Q: What does a collision-limit estimate on ωB97M-V//PBE0-D3(BJ) give for the gas-phase reaction W(CO)5(NH3) → W(CO)4(NH3) + CO (remark: not checked against measurements)?
A: The log10 k∞ (s⁻¹), upper bound, 200 °C is 0.2, the log10 k∞ (s⁻¹), upper bound, 300 °C is 3.3 and the log10 k∞ (s⁻¹), upper bound, 400 °C is 5.6.

Q: What does ωB97X-D3(BJ) give for the silyl-transfer reaction ReF6 + Si2Cl6 → Re(SiCl3)F5 + SiCl3F in the gas phase?
A: The entropy of the doublet transition state relative to the separated reactants at 298 K and 1 bar is -192.2 J/(mol K) and the ZPE contribution to ΔH‡ relative to the separated reactants on the doublet surface is 6.1 kJ/mol.

Task: estimate the HISS result for a regular C-C bond with added H and OH near the interface of SiO2 on the polar faces of 4H-SiC (model 4) (1.1 Å into the 4H-SiC from its (0001) silicon-face interface with SiO2 (interface 1)) (remark: one site in one model; a lower structure may be missing; the passivant doesn't stay bonded at the defect; the defect moves or rebonds away from this site; its depth differs with its charge; not checked against measurements).
Answer: binding energy (positive if bound) relative to a free H atom and a free OH radical (charge -1 before and after) 5.20 eV

Q: What does r2SCAN on r2SCAN+rVV10 geometries give for intact adsorbed SiI4 on amorphous SiO2 surface at a coverage of 4.1 OH per nm² (coverage 0.69 × 10¹⁴ cm⁻²) (remark: one small patch, and a learned potential made the glass; the surface is metastable, as it has a lower form)?
A: The change in vacuum level on adsorption (after minus before) is -0.06 eV.

Q: What does rev-vdW-DF2//r2SCAN+rVV10 give for the removal of one surface atom as GeCl(g) on Cl-exchanged Ge(111):H (one H per top Ge atom) with 7.2 H per nm² converted to Cl (1.25 nm² supercell) (remark: not checked against measurements; an upper bound)?
A: The removal energy at the easiest site found, with any ligands taken from the surface is 3.53 eV.

Q: What does PBEsol on HSE06 geometries give for Ga on Hf's site next to W on Hf's site in HfZrO4 (Pc) (polar orthorhombic phase, Hf and Zr in alternate (001) planes, charge -2, spin 3/2, about C1 symmetry)?
A: The net unpaired spin on all gallium atoms combined is 0.01 electrons, the net unpaired spin on all hafnium atoms combined is 0.05 electrons, the net unpaired spin on all oxygen atoms combined is 0.71 electrons, the net unpaired spin on all tungsten atoms combined is 1.99 electrons and the net unpaired spin on all zirconium atoms combined is 0.25 electrons.

Q: What does r2SCAN give for an O atom (bonded to 2 In and 2 Zn at 1.97 to 2.19 Å) in a-InZnO (In:Zn = 1:2) (quenched structure 3, no defects) (remark: such values missed their lab check; a learned potential made the glass)?
A: The ¹⁷O quadrupolar coupling constant C_Q is 3.32 MHz and the asymmetry ηQ of the quadrupole coupling tensor is 0.75.

Task: estimate the transition-state theory on r2SCAN+rVV10 with PBEsol's prefactor result for a single N adatom on Rh(110) (remark: this method missed its lab check on barriers; the slab's magnetism may be an artefact).
Answer: jump rate per path along the easiest diffusion direction at 25 °C 14000 s⁻¹, jump rate per path along the easiest diffusion direction at 100 °C 870000 s⁻¹, jump rate per path along the easiest diffusion direction at 250 °C 9.9e+07 s⁻¹ and jump rate per path along the easiest diffusion direction at 400 °C 1.4e+09 s⁻¹

Q: What does HSE06 ΔSCF on r2SCAN geometries give for an O atom (neighbours Ga at 1.81 Å (which has 4 O), Ga at 1.89 Å (5 O), Ga at 1.94 Å (5 O)) in Ga2O3 (amorphous) (quenched structure 5, no defects) (remark: not checked against measurements; a learned potential made the glass)?
A: The O 1s core-level binding energy shift relative to the O average in the defect-free film is -0.72 eV.

Task: estimate the HSE06 result for a Sb-vacancy complex in silicon (most stable geometry for each charge state) (remark: the spin is unsure).
Answer: change in charged-state formation energy at EF = VBM, q = -1, hydrostatic ΔV/V = -1.5% -118 meV, change in charged-state formation energy at EF = VBM, q = -1, hydrostatic ΔV/V = +1.5% 104 meV, E_form(ε = -1%) − E_form(ε = 0), uniaxial σ ∥ [110], q = -1, EF = EV, lowest-energy orientation -211 meV and E_form(ε = +1%) − E_form(ε = 0), uniaxial σ ∥ [110], q = -1, EF = EV, lowest-energy orientation -81 meV

Task: estimate the HSE06 (relaxed in HSE06) result for an O vacancy filled by one H in amorphous In-Ga-Sn oxide, In:Ga:Sn atomic ratio 4:1:1 (mean value over the sites) (remark: a learned potential made the glass; not checked against measurements; in r2SCAN it would probably ionise first at some sites).
Answer: lowest Eb, metal-bound H → OH, single hop, charge +1 1.04 eV and Ea,min of a single metal-to-metal H hop, q = +1 1.85 eV

Q: What does transition-state theory on HSE06-D3(BJ)//r2SCAN+rVV10 give for the reaction SiH2(g) + H* → SiH3* (insertion in a surface bond) at a surface N atom on H-precovered InN(000-1) (0.75 ML H coverage, 1.30 nm² surface cell) (remark: not checked against measurements; a higher saddle may lie on the way; a lower path may exist)?
A: The log₁₀ of the first-order rate constant for reaction from the adsorbed state, in s⁻¹, at 400 °C is -12.9, the log₁₀ of the first-order rate constant for reaction from the adsorbed state, in s⁻¹, at 550 °C is -8.1 and the log₁₀ of the first-order rate constant for reaction from the adsorbed state, in s⁻¹, at 700 °C is -4.7.

Task: estimate the HSE06 ΔSCF on r2SCAN+rVV10 geometries result for an F atom (bonded to Si) of intact adsorbed SiF2 on clean (0001)-oriented α-Al2O3 surface (coverage 0.73 × 10¹⁴ cm⁻²) (remark: not checked against measurements; partly dissociated, with a bond stretched by over 18%; at best metastable, as a reacted form is lower).
Answer: F 1s core-level shift (CLS) from the line of F bound to Si in gas-phase SiF2 -2.36 eV

Task: estimate the r2SCAN on PBEsol geometries result for randomly placed interstitial F atoms in CuAl2 (I4/mcm) (2.9 per 100 lattice sites).
Answer: approximate percentage of the projected density of states at EF on Cu atoms 55 %, approximate percentage of the projected density of states at EF on Al atoms 45 % and approximate percentage of the projected density of states at EF on F atoms 0.0 %

Q: What does detailed balance with unit sticking on optB88-vdW//rev-vdW-DF2 give for CH3N(CH3)CH2CH2NCH2 adsorbed on the Al-terminated NiAl(100) surface (remark: the same calculation in rev-vdW-DF2 missed its lab check on binding energies)?
A: The log10 of the desorption rate constant in s⁻¹ at 200 °C is -16.2, the log10 of the desorption rate constant in s⁻¹ at 300 °C is -9.8 and the log10 of the desorption rate constant in s⁻¹ at 400 °C is -5.3.

Q: What does r2SCAN+rVV10//rev-vdW-DF2 give for N2H4* → NH2NH* + H* on Ru(0001) at a MeCp precoverage of 1.9 nm⁻² (supercell area of 1.59 nm²) (remark: not checked against measurements)?
A: The surface reaction energy ΔE, each adsorbate in its own cell is -1.12 eV.